Simulation summary

| formula | symmetry | case | functional | remark | result |
|---|---|---|---|---|---|
| Rh_i in amorphous Na₂Si₂O₅ | - | averaged over the lowest-energy site in each cell | DD-PBE0 on r2SCAN geometries | not checked against measurements; a learned potential made the glass | (+3/+2) charge transition level above the VBM 1.92 eV; (+2/+1) charge transition level above the VBM 4.21 eV; (+1/−1) charge transition level above the VBM 5.69 eV |
| Ge(110), with one H on each top Ge atom | - | etch step (*Ge)(*GeH)Ge(OH)2 + H2O(g) + H2O(g) → (*GeH)Ge(OH)3 + *GeH + H2O(g) (H2O breaking the Ge-Ge back bond, with a second H2O as the proton's relay; once the site has reacted with 1 H2O), 1.36 nm² cell | HSE06-D3(BJ)//r2SCAN+rVV10 | r2SCAN+rVV10 missed its lab check on barriers | barrier height ΔE‡ above the adsorbed pre-reaction complex 1.17 eV; transition-state energy minus the sum of the isolated reactant energies 0.21 eV; ΔE‡_rev (adsorbed products → TS) 0.72 eV |
| CH₃C(ads) → CH₂C(ads) + H(ads) on Al-terminated D023-ZrAl₃(110) | - | - | r2SCAN+rVV10//rev-vdW-DF2 | the same calculation in rev-vdW-DF2 missed its lab check | barrier height from the adsorbed reactant to the transition state 0.69 eV |
| bare cubic TaN(100), distorted | - | F atom (bonded to Si, and to Ta of the surface; one of 3 alike) of intact adsorbed SiF4, coverage 0.65 per nm² | RPBE ΔSCF on r2SCAN+rVV10 geometries | not checked against measurements; the thin slab distorts; the surface is metastable, as it has a lower form; partly dissociated, with a bond stretched by over 18%; the slab is probably too thin, so it may be 0.4 eV off | F 1s binding energy shift relative to F bonded to Si in gas-phase SiF₄ (work function of the adsorbate-free surface added) -5.44 eV |
| Si₂CN₄ | No. 41 | Ru-on-C substitution | HSE06 | less sure for a partly filled d or f shell; the carriers may be the host's own; a charge may not be stable; the host's gap may be too narrow | (−1/−2) charge transition level above the VBM 4.18 eV; (−1/−2) charge transition level below the CBM 1.61 eV; (−2/−4) charge transition level above the VBM 5.30 eV; (−2/−4) charge transition level below the CBM 0.48 eV |
| hexagonal La₂O₃ | - | complex of an Y-on-La substitution and an O interstitial, charge -1, spin 1/2, about Cs symmetry, nucleus: O with 1 O at 2.09 Å and 5 La at 2.35 to 3.22 Å, 2.09 Å from the atom with the most spin | PBEsol on HSE06 geometries | this charge is never the stable one | isotropic ¹⁷O hyperfine constant A_iso -86.4 MHz; anisotropic ¹⁷O hyperfine coupling constant b (A∥ = a + 2b) -60.5 MHz; e²qQ/h for ¹⁷O -6.10 MHz; spin density integrated over the atom's Voronoi cell 0.403 electrons |
| Si₃Ge:Sb (P-4m2, [Sb] = 3.8×10²⁰ cm⁻³, 1.04% of Si sites) | - | ordered alloy, periodic neutral dopants, site beside 2 Si and 2 Ge, undoped r2SCAN lattice, site symmetry mm2, no SOC | HSE06 on r2SCAN geometries | not checked against measurements; another form is close in energy, and other methods may prefer it | shift of the valence band maximum on doping, referenced to the host atomic cores -0.019 eV; Bloch spectral weight of the VB edge 100 %; Sb-projected weight of the valence-band edge 1.3 %; shift of the conduction band minimum on doping, referenced to the host atomic cores -0.053 eV; fraction of spectral weight preserved at the conduction band edge 100 %; Sb character of the CBM 1.9 % |
| β-Si₃N₄(0001) with 6.0 × 10¹⁴ NH₂/cm² and 6.0 × 10¹⁴ NH/cm² | - | etch step (*N)SnF3 + HCl(g) → *NH + SnClF3(g) (HCl breaking the last Sn-N back bond; once the site has reacted with 2 HF; Sn in place of the reacting Si atom; the site also has a dative bond to *NH; the site also has a dative bond to *NH2), 1.50 nm² slab model | r2SCAN+rVV10 | not checked against measurements; a proton is already shared or passed in the adsorbed state | pre-reaction adsorption energy (negative = favorable) -1.07 eV |